[rev-vdW-DF2] Ti(NH3) on N/Ti-terminated TiN(100) (remark: this method missed its lab check): formation energy from bulk Ti and gaseous NH3 = 1.01 eV
[harmonic transition-state theory on rev-vdW-DF2] elementary step SiBrCH3* + * → SiCH3* + Br* on tetragonal WSi2(112) with Si termination (remark: this method missed its lab check on barriers): log10 of the rate constant of the forward reaction in s⁻¹ at 200 °C = 10.2, log10 of the rate constant of the forward reaction in s⁻¹ at 300 °C = 10.6, log10 of the rate constant of the forward reaction in s⁻¹ at 400 °C = 10.8, base-10 logarithm of the per-site reverse rate constant in s⁻¹ at 300 °C and unit coverages = 7.9
[PBE0-D3(BJ)//ωB97X-D3(BJ)] gas-phase DEA reaction TaCl4 + e⁻ → TaCl3 + Cl⁻ (remark: not checked against measurements; a ground state's spin is unsure): thermodynamic threshold (T = 0 K) = 0.89 eV
[transition-state theory on rev-vdW-DF2//r2SCAN+rVV10] amorphous SiO2 film surface with an areal OH density of 4.1/nm², reaction [C2H3O2]* + Ru(EtCp)(NC4H4) → EtCp* + [C2H3O2]Ru(NC4H4) (Ru(EtCp)(NC4H4) = (ethylcyclopentadienyl)(pyrrolyl)ruthenium) at a full inhibitor layer of acetic acid (bound by AcOH + OH* → C2H3O2* + H2O; 3.4 per nm²), less one molecule per cell,, 1.45 nm² cell, gas at 10 Pa (remark: not checked against measurements; from a constrained structure, not a true saddle; one patch of a glass that a learned potential made; the slab has a lower form; with estimated vibrations): log10 of the forward rate constant from the adsorbed state (s⁻¹) at 250 °C = -21.3
[HSE06] O adsorbed on free-standing monolayer 1T-ZrSe2 (remark: the same atoms are lower as another defect; a lower state was found; not checked against measurements): ΔH_f(q = 0) vs O2 gas = 1.29 eV
[HSE06] InP, complex formed by an In-site vacancy and a N dopant on a P site, in its lowest form at each charge: lowest principal value of the force dipole tensor at defect charge q = -3, Fermi level at the top of the valence band (positive when it dilates the crystal) = -15.7 eV, P_2 (principal elastic dipole components ordered P_1 ≤ P_2 ≤ P_3, positive = expansive), q = -3, E_F = E_VBM = -15.7 eV, largest principal value of the elastic dipole tensor in charge state -3 with the Fermi level at the VBM (positive for lattice expansion) = -10.0 eV
[rev-vdW-DF2 with spin-orbit coupling] rhombohedral-stacked WSe2 bilayer in the AbA BcB configuration, under a vertical pressure of 4 GPa, sites lettered from the bottom, anions in capitals (remark: not checked against measurements): VBM at Γ relative to the vacuum level above = -4.982 eV, VBM weight on layer 1 from the bottom = 46 %, VBM weight on layer 2 from the bottom = 54 %, conduction band edge E_c at 0.56 of the Γ–K distance from the zone center, relative to the vacuum level on the upper side = -4.040 eV, CBM weight on layer 1 from the bottom = 66 %, CBM weight on layer 2 from the bottom = 34 %
[DD-RSH-CAM] BN (F-43m), interstitial Ti (remark: a lower state may be missing; this method missed its lab check): highest stable charge q = 4 e